First-principles data

Within harmonic transition-state theory on rev-vdW-DF2, the dissociation of adsorbed SiN(CH3)2 into adsorbed N(CH3)2 and Si on Mo(110) (remark: this method missed its lab check on barriers) is found to have a log10(k_f/s⁻¹) at 200 °C of 6.9, a log10(k_f/s⁻¹) at 300 °C of 7.8, a log10(k_f/s⁻¹) at 400 °C of 8.4 and a log10 of the site-normalized backward rate constant in s⁻¹ at unit coverages, 300 °C of 5.6.
the reaction Ir(cyclo[CCH2CH2CHCHCH2CH2CH])* → Ir* + cyclo[CCH2CH2CHCHCH2CH2CH]* on Ir(111) precovered with 3.9 O per nm² (1.03 nm² cell) was studied in harmonic transition-state theory on RPBE//rev-vdW-DF2 (remark: the saddle has no imaginary mode on a rigid slab; the layer rearranges into a higher form than its reference, and a lower one may exist; the barrier may be too low, as DFT didn't follow the whole path; DFT didn't follow the whole path), where its log10(k_f/s⁻¹) at 200 °C equals -8.3, its log10(k_f/s⁻¹) at 300 °C equals -4.5, its log10(k_f/s⁻¹) at 400 °C equals -1.9 and its log10 of the site-normalized backward rate constant in s⁻¹ at unit coverages, 300 °C equals 4.2.
Within harmonic transition-state theory on optB88-vdW//rev-vdW-DF2, the elementary step RuO4* → RuO3* + O* on H-covered Ru(0001) with 11.8 preadsorbed H atoms per nm² (in-plane cell area 1.02 nm²) (remark: the same calculation in rev-vdW-DF2 missed its lab check on clean surfaces' barriers; it may split as it lands; may be too fast, as any rise to the separated fragments isn't counted) is found to have a log10(k_f/s⁻¹) at 200 °C of 9.4, a log10(k_f/s⁻¹) at 300 °C of 9.9 and a log10(k_f/s⁻¹) at 400 °C of 10.3.